Within DFT (r2SCAN), orthorhombic Hf2ZrNbO8 (space group No. 38) (remark: doubtful) is found to have a density of states within about 0.4 eV of the Fermi energy of 0.304 states/eV per atom.
In4Se3S (space group Pm-3m) was studied in DFT-PBEsol, where its density of states within about 0.4 eV of the Fermi energy equals 0.455 states/eV per atom.
Within r²SCAN+rVV10, a Nb(Zr) center (next to 3 C and 3 N) in rhombohedral Zr4CN3 (space group No. 166) (substitution level 1/16) is found to have a density of states within about 0.4 eV of the Fermi energy of 0.277 states/eV per atom.
Within BLYP, a neutral Al(i) center in MgCu2-type SrAl2 (supercell of 24 atoms) is found to have a density of states within about 0.4 eV of the Fermi energy of 0.432 states/eV per atom.
Within PBE+D3(BJ), monoclinic TaNbW2Se6S2 (space group No. 6) is found to have a density of states within about 0.4 eV of the Fermi energy of 0.371 states/eV per atom and an excess enthalpy over a mechanical mixture of Pmm2 TaNbW2Se8 and Pmm2 TaNbW2S8 of 0.729 meV per atom.
A Cu(Ni) center in orthorhombic PtNiGe (space group No. 59) (dopant: Cu, 12.5%) was studied in DFT (r2SCAN), where its density of states within about 0.4 eV of the Fermi energy equals 0.406 states/eV per atom.
Within revPBE+SOC, a Cl(Br) center in rhombohedral Cu2SeBr (space group No. 160) (dopant: Cl, 25%) is found to have a density of states within about 0.4 eV of the Fermi energy of 0.549 states/eV per atom.
tetragonal Hf2Ga (space group No. 140) was studied in AM05, where its density of states within about 0.4 eV of the Fermi energy equals 0.925 states/eV per atom.
Within optB88-vdW, SrPd2Ge2 (space group I4/mmm) is found to have a density of states within about 0.4 eV of the Fermi energy of 0.548 states/eV per atom.
An In(Cu) center (5-fold site) in orthorhombic YBa2Cu3O7 (space group No. 47) (dopant: In, 16.7%) was studied in DFT (r2SCAN), where its density of states within about 0.4 eV of the Fermi energy equals 0.178 states/eV per atom.
HfZr2N3 (space group I4/mmm) was studied in revTPSS, where its density of states within about 0.4 eV of the Fermi energy equals 0.305 states/eV per atom.
Within TPSS, a neutral Al vacancy in AlBNSb (space group P3m1) (36-atom cell) is found to have a density of states within about 0.4 eV of the Fermi energy of 0.101 states/eV per atom.
A Ga(Si) center in tetragonal LaRu2Si2 (space group No. 139) (substitution level 1/10) was studied in DFT-PBEsol, where its density of states within about 0.4 eV of the Fermi energy equals 0.514 states/eV per atom.
A neutral N(i) center in monoclinic Ta3Nb2C5 (space group No. 12) (supercell of 30 atoms) was studied in DFT-PBE, where its density of states within about 0.4 eV of the Fermi energy equals 0.308 states/eV per atom.
monoclinic Si4GeSn3 (space group No. 3) was studied in DFT-PBE, where its density of states within about 0.4 eV of the Fermi energy equals 0.078 states/eV per atom, its isotropic shear modulus μ (Hill approximation) equals 37.97 GPa, its Young's modulus (Voigt–Reuss–Hill average) equals 93.61 GPa, its ν_VRH equals 0.233 and its calculated Vickers hardness (empirical relation) equals 5.733 GPa.
A neutral Mo vacancy (site 3 of 3) in TiMoN2 (space group C2/m) (32-atom cell) was studied in DFT (r2SCAN), where its density of states within about 0.4 eV of the Fermi energy equals 0.408 states/eV per atom.
6R-CaSi2 (space group R-3m) was studied in DFT-PBE, where its density of states within about 0.4 eV of the Fermi energy equals 0.179 states/eV per atom.
monoclinic SnPtTe4 (space group No. 10) was studied in TPSS, where its density of states within about 0.4 eV of the Fermi energy equals 0.393 states/eV per atom.
An Al(Fe) center (site 5 of 6) in tetragonal Fe3CoPdNi (space group No. 99) (dopant: Al, 16.7%) was studied in DFT (r2SCAN), where its density of states within about 0.4 eV of the Fermi energy equals 0.638 states/eV per atom, its spin polarization around the Fermi energy equals -57.14 %, its total spin magnetic moment of the cell equals 19.81 Bohr magnetons and its max. atomic spin moment m_s equals 3.156 Bohr magnetons.
Within DFT-PBE, an Ag(Li) center in hexagonal NaLiHg (space group No. 187) (substitution level 1/12) is found to have a density of states within about 0.4 eV of the Fermi energy of 0.450 states/eV per atom.
monoclinic Mo4Se3Te5 (space group No. 6) was studied in r²SCAN+rVV10, where its density of states within about 0.4 eV of the Fermi energy equals 0.286 states/eV per atom.
Within DFT-PBE, half-Heusler MgCuBi is found to have a density of states within about 0.4 eV of the Fermi energy of 0.180 states/eV per atom.
Within DFT-PBE, a neutral V(Cu) center (16-fold site) in C15b ZrCu5 (supercell of 24 atoms) is found to have a density of states within about 0.4 eV of the Fermi energy of 0.485 states/eV per atom.
Within DFT (r2SCAN), a neutral V(Si) center in C54 titanium disilicide (space group No. 70) (+2.4% biaxial strain in the (001) plane, 36-atom supercell) is found to have a density of states within about 0.4 eV of the Fermi energy of 0.419 states/eV per atom.
Within rSCAN, rhombohedral Hf2CH (space group No. 166) is found to have a density of states within about 0.4 eV of the Fermi energy of 0.436 states/eV per atom.
trigonal CaZn2Sb2 (space group No. 164) was studied in DFT (r2SCAN), where its density of states within about 0.4 eV of the Fermi energy equals 0.030 states/eV per atom.
Within PW91, monoclinic HfSnS4 (space group No. 12) is found to have a density of states within about 0.4 eV of the Fermi energy of 0.105 states/eV per atom.
Within DFT (r2SCAN), Bi2MnAlO6 (space group R3) (remark: doubtful) is found to have a density of states within about 0.4 eV of the Fermi energy of 0.220 states/eV per atom and a spin polarization around the Fermi energy of 100 %.
trigonal Ga6AsP2Sb3 (space group No. 157) was studied in DFT-PBE, where its density of states within about 0.4 eV of the Fermi energy equals 0.069 states/eV per atom and its excess enthalpy over a mechanical mixture of P3m1 Ga2AsSb and P3m1 Ga2PSb equals -1.317 meV per atom.
Within DFT (r2SCAN), an Al(Ni) center in tetragonal Fe2CoNi2 (space group No. 139) (substitution level 1/10) is found to have a density of states within about 0.4 eV of the Fermi energy of 0.779 states/eV per atom, a spin polarization around the Fermi energy of -61.28 %, a total spin magnetic moment of the cell of 40.8 Bohr magnetons and a max. atomic spin moment m_s of 2.845 Bohr magnetons.
Within PBE+D3(BJ), 4Hc-TaSe2 (space group P63mc) (remark: doubtful) is found to have a density of states within about 0.4 eV of the Fermi energy of 0.653 states/eV per atom.
Within DFT (r2SCAN), a Sb(Sn) center in orthorhombic SnGe7 (space group No. 38) (substitution level 1/4) (remark: doubtful) is found to have a density of states within about 0.4 eV of the Fermi energy of 0.117 states/eV per atom.